First-principles data

Q: What does transition-state theory on r2SCAN+rVV10 give for the reaction Ge-Se + HCl → Ge-Cl + H-Se of one molecule with one Ge-Se bond in amorphous phase of GeSe2 (one bond chosen as representative, 2.35 Å long, coordination 4 Se at the attacked Ge and 2 Ge at the leaving Se, angle at that Se 107°) (remark: not checked against measurements; a learned potential made the glass; the highest of 2 saddles; no tunnelling or back reaction)?
A: The log10 of the pre-exponential factor in s⁻¹ at 25 °C, including the zero-point contribution is 13.4, the log10 of the rate constant in s⁻¹ from the pre-reaction complex at 400 °C is 6.8, the log10 of the rate in s⁻¹, normalized per bond, at the equilibrium gas loading for 1 bar and 400 °C is -2.9, the log10 of the pre-exponential factor in s⁻¹ at 400 °C, including the zero-point contribution is 13.1, the log10 of the rate constant in s⁻¹ from the pre-reaction complex at 900 °C is 9.4 and the log10 of the rate in s⁻¹, normalized per bond, at the equilibrium gas loading for 1 bar and 900 °C is 0.9.

Task: estimate the transition-state theory on r2SCAN+rVV10 result for the reaction Si-OH + CH3OH → Si-OCH3 + H2O of one molecule with one Si-OH bond in amorphous SiO2 containing one OH for every six silicon atoms (simulated as Si36O75H6) (one site selected for a low-lying product, d(Si–O) = 1.62 Å, ∠Si–O–H = 115°, attacked Si with 4 O neighbors, leaving O with 1 H and 1 Si) (remark: not checked against measurements; the glass is a bond-switching model; no tunnelling or back reaction).
Answer: log10 of the pre-exponential factor in s⁻¹ at 900 °C, including the zero-point contribution 12.8